Mo3Al (Pm-3n, No. 223), manganese diffusing by the vacancy mechanism, replacing molybdenum, with a molybdenum-site vacancy as its partner / DFT-r2SCAN / Bader charge of Mn (in the lowest state) 0.20 e / magnetic moment of Mn (in the lowest state) 3.46 μB / relaxation volume (in the lowest state) -4.3 Å³ / shortest Mn-Mo distance (in the lowest state) 2.59 Å / shortest Mn-Al distance (in the lowest state) 2.67 Å
IrO2 (P42/mnm), interstitial Mn / DFT-r2SCAN / Bader charge of Mn 1.45 e / magnetic moment of Mn 3.47 μB / relaxation volume 11.8 Å³ / shortest Mn-O distance 1.94 Å / shortest Mn-Ir distance 2.50 Å
ZrSi2 (Cmcm, No. 63), manganese substituting for silicon, most stable of the symmetry-inequivalent sites / DFT-r2SCAN / Bader charge of Mn 0.31 e / magnetic moment of Mn 3.83 μB / relaxation volume 2.6 Å³ / shortest Mn-Si distance 2.58 Å / shortest Mn-Zr distance 2.90 Å